[PBE0-D3(BJ)//ωB97X-D3(BJ)] gas-phase formation of SiI(OCH3)3 and CH3OH from Si(OCH3)4 and HI by protonolysis (remark: the same calculation in ωB97M-V missed its lab check on activation energies): enthalpy of activation at 298 K (singlet pathway, from separated reactants) = 66.8 kJ mol⁻¹
[r²SCAN-D4//ωB97X-D3(BJ)] the gas-phase protolysis TaCl5 + HBr → TaBrCl4 + HCl (remark: the same calculation in ωB97M-V missed its lab check on activation energies): enthalpy of activation at 298 K (singlet pathway, from separated reactants) = 4.2 kJ mol⁻¹
[CCSD(T)//ωB97X-D3(BJ)] the gas-phase addition OsO4 + CH3OH → OsO3(CH3O)(OH) (remark: not checked against measurements; its basis overbinds saddles with such heavy atoms, so the barrier is probably too low): enthalpy of activation at 298 K (singlet pathway, from separated reactants) = 95.2 kJ mol⁻¹
[PW6B95-D3(BJ)//ωB97X-D3(BJ)] gas-phase protolysis Pt(CH3)CpI2 + HI → PtCpI3 + CH4 (remark: the same calculation in ωB97M-V missed its lab check on activation energies): enthalpy of activation at 298 K (singlet pathway, from separated reactants) = 130.1 kJ mol⁻¹
[r²SCAN-D4//ωB97X-D3(BJ)] bimolecular gas-phase exchange SiF3CH2CH3 + Zn(C2H5)2 → SiF2(CH2CH3)2 + Zn(C2H5)F (remark: not checked against measurements): enthalpy of activation at 298 K (singlet pathway, from separated reactants) = 93.3 kJ mol⁻¹
[PW6B95-D3(BJ)//ωB97X-D3(BJ)] formation of WO2Cl and SiCl4 from WO2Cl2 and SiCl3 via gas-phase abstraction (remark: the same calculation in ωB97M-V missed its lab check on activation energies; strong spin-orbit coupling is left out): ΔH‡(298 K) relative to separated reactants on the doublet surface = 8.4 kJ mol⁻¹
[CCSD(T)//ωB97X-D3(BJ)] bimolecular gas-phase exchange SiH(CH3)3 + GeH4 → SiH2(CH3)2 + GeH3CH3 (remark: not checked against measurements; its basis overbinds saddles with such heavy atoms, so the barrier is probably too low): enthalpy of activation at 298 K (singlet pathway, from separated reactants) = 328.6 kJ mol⁻¹
[r²SCAN-D4//ωB97X-D3(BJ)] the gas-phase oxidative addition Cu(acac) + H2O → CuH(acac)(OH), acac: acetylacetonate (remark: the same calculation in ωB97M-V missed its lab check on activation energies): enthalpy of activation at 298 K (singlet pathway, from separated reactants) = 30.5 kJ mol⁻¹
[PBE0-D3(BJ)//ωB97X-D3(BJ)] formation of IrH(SiH3)2(PF3)3 from IrH(PF3)3 and Si2H6 by gas-phase oxidative addition (remark: the same calculation in ωB97M-V missed its lab check on activation energies): enthalpy of activation at 298 K (singlet pathway, from separated reactants) = -11.2 kJ mol⁻¹
[r²SCAN-D4//ωB97X-D3(BJ)] the gas-phase protolysis Hf(CH3O)3(NH2) + NH3 → Hf(CH3O)2(NH2)2 + CH3OH (remark: the same calculation in ωB97M-V missed its lab check on activation energies; the saddle lies below the separated products): enthalpy of activation at 298 K (singlet pathway, from separated reactants) = 15.0 kJ mol⁻¹
[PBE0-D3(BJ)//ωB97X-D3(BJ)] the gas-phase ligand exchange SnH3Cl + SiH4 → SnH4 + SiH3Cl (remark: not checked against measurements): enthalpy of activation at 298 K (singlet pathway, from separated reactants) = 141.7 kJ mol⁻¹
[PW6B95-D3(BJ)//ωB97X-D3(BJ)] gas-phase protolysis WHCp2I + HI → WCp2I2 + H2 (remark: the same calculation in ωB97M-V missed its lab check on activation energies): enthalpy of activation at 298 K (singlet pathway, from separated reactants) = 97.2 kJ mol⁻¹
[PBE0-D3(BJ)//ωB97X-D3(BJ)] gas-phase ligand exchange AlH(CH3)2 + Si(CH3)3(N(CH3)2) → Al(N(CH3)2)(CH3)2 + SiH(CH3)3 (remark: not checked against measurements): enthalpy of activation at 298 K (singlet pathway, from separated reactants) = -19.4 kJ mol⁻¹
[CCSD(T)//ωB97X-D3(BJ)] the gas-phase protolysis W(NH2)Cl4 + NH3 → W(NH2)2Cl3 + HCl (remark: the same calculation in ωB97M-V missed its lab check on activation energies; strong spin-orbit coupling is left out; its basis overbinds saddles with such heavy atoms, so the barrier is probably too low): ΔH‡(298 K) relative to separated reactants on the doublet surface = 19.8 kJ mol⁻¹
[CCSD(T)//ωB97X-D3(BJ)] bimolecular gas-phase O-transfer step from CoCl2 + N2O to CoOCl2 + N2 (remark: the same calculation in ωB97M-V missed its lab check on activation energies; a large T1 diagnostic; a far lower saddle may exist; its basis overbinds saddles with such heavy atoms, so the barrier is probably too low): enthalpic barrier on the quartet potential energy surface at 298 K with respect to infinitely separated reactants = 126.1 kJ mol⁻¹
[ωB97M-V//ωB97X-D3(BJ)] gas-phase oxygen transfer Cu(hfac) + N2O → CuO(hfac) + N2, hfac: hexafluoroacetylacetonate (remark: this method missed its lab check on activation energies; spin-contaminated; part of the path wasn't followed, so the barrier may be higher; a far lower saddle may exist): enthalpy of activation at 298 K (singlet pathway, from separated reactants) = 93.6 kJ mol⁻¹
[PW6B95-D3(BJ)//ωB97X-D3(BJ)] the gas-phase protolysis SiH2Cl2 + CH3SH → SiHCl2SCH3 + H2 (remark: the same calculation in ωB97M-V missed its lab check on activation energies): enthalpy of activation at 298 K (singlet pathway, from separated reactants) = 164.8 kJ mol⁻¹
[PBE0-D3(BJ)//ωB97X-D3(BJ)] gas-phase CpH elimination InCp + HBr → InBr + HCp (remark: the same calculation in ωB97M-V missed its lab check on activation energies): enthalpy of activation at 298 K (singlet pathway, from separated reactants) = 14.3 kJ mol⁻¹
[r²SCAN-D4//ωB97X-D3(BJ)] gas-phase ligand exchange Hf(N(CH3)2)3Cp + SiH2Cl2 → Hf(N(CH3)2)2CpCl + SiH2ClN(CH3)2 (remark: not checked against measurements): enthalpy of activation at 298 K (singlet pathway, from separated reactants) = 6.3 kJ mol⁻¹
[PBE0-D3(BJ)//ωB97X-D3(BJ)] formation of CuHBrCl from CuCl and HBr by gas-phase oxidative addition (remark: the same calculation in ωB97M-V missed its lab check on activation energies): enthalpic barrier at 298 K from infinitely separated reactants along the triplet reaction path = 202.3 kJ mol⁻¹
[r²SCAN-D4//ωB97X-D3(BJ)] gas-phase formation of RuOBrF3 and HF from RuOF4 and HBr by protonolysis (remark: the same calculation in ωB97M-V missed its lab check on activation energies; part of the path wasn't followed, so the barrier may be higher): enthalpy of activation at 298 K (singlet pathway, from separated reactants) = 20.9 kJ mol⁻¹
[ωB97M-V//ωB97X-D3(BJ)] gas-phase protolysis Ru(Me-amd)2(CO)2 + (CH3)2NNH2 → Ru(CH3N(CH3)NH)(Me-amd)(CO)2 + HMe-amd, HMe-amd: N,N'-dimethylacetamidine, Me-amd: N,N'-dimethylacetamidinate (remark: this method missed its lab check on activation energies; the saddle lies below the separated products): enthalpy of activation at 298 K (singlet pathway, from separated reactants) = -33.1 kJ mol⁻¹
[ωB97M-V//ωB97X-D3(BJ) (ωB97X-V for some structures)] the gas-phase oxidative addition RuCl2(CO)2 + SiH2Cl2 → Ru(SiH2Cl)Cl3(CO)2 (remark: this method missed its lab check on activation energies; a lower saddle may exist): enthalpic barrier at 298 K from infinitely separated reactants along the triplet reaction path = 140.8 kJ mol⁻¹
[PW6B95-D3(BJ)//ωB97X-D3(BJ)] gas-phase ligand exchange Hf(N(CH3)2)4 + SiH(CH3)3 → HfH(N(CH3)2)3 + Si(CH3)3(N(CH3)2) (remark: not checked against measurements; the saddle lies below the separated products): enthalpy of activation at 298 K (singlet pathway, from separated reactants) = 29.7 kJ mol⁻¹